DFT results

With r²SCAN, we obtain for FeIr (P-6m2) a density ρ of 15.56 g cm⁻³, a decomposition energy (negative if stable) of 108 meV atom⁻¹, an atomisation energy per atom of 5.99 eV atom⁻¹ and a DOS at EF of 0.68 per eV per atom.
With r²SCAN, we obtain for Hf3CN2 (P-3m1) a density ρ of 13.39 g cm⁻³, a decomposition energy (negative if stable) of 19 meV atom⁻¹, an atomisation energy per atom of 7.77 eV atom⁻¹ and a DOS at EF of 0.26 per eV per atom.
With r²SCAN, we obtain for hexagonal SrPt₃Zn₂ (P6/mmm) a density ρ of 12.27 g cm⁻³, a decomposition energy (negative if stable) of -45 meV atom⁻¹, an atomisation energy per atom of 4.46 eV atom⁻¹ and a DOS at EF of 0.33 per eV per atom.
Calculations on tetragonal Hf₂TaSi₂ (P4/mbm) with r²SCAN yield a density ρ of 11.56 g cm⁻³, a decomposition energy (negative if stable) of -28 meV atom⁻¹, an atomisation energy per atom of 6.86 eV atom⁻¹ and a DOS at EF of 0.31 per eV per atom.
Calculations on triclinic Hf₂ON₂ (P1) with r²SCAN+rVV10 yield a density ρ of 10.56 g cm⁻³, a decomposition energy (negative if stable) of -6 meV atom⁻¹ and an atomisation energy per atom of 7.69 eV atom⁻¹.
With r²SCAN+rVV10, we obtain for orthorhombic NaC₃ON₃ (Pbca) a density ρ of 1.71 g cm⁻³, a decomposition energy (negative if stable) of 620 meV atom⁻¹ and an atomisation energy per atom of 5.16 eV atom⁻¹.
With r²SCAN+rVV10, we obtain for MgBeTe2 (I-42d) a density ρ of 4.37 g cm⁻³, a decomposition energy (negative if stable) of 38 meV atom⁻¹ and an atomisation energy per atom of 3.38 eV atom⁻¹.
Calculations on orthorhombic Ca₂CdSb₂ (Pnma) with r²SCAN yield a density ρ of 4.83 g cm⁻³, a decomposition energy (negative if stable) of -41 meV atom⁻¹ and an atomisation energy per atom of 3.03 eV atom⁻¹.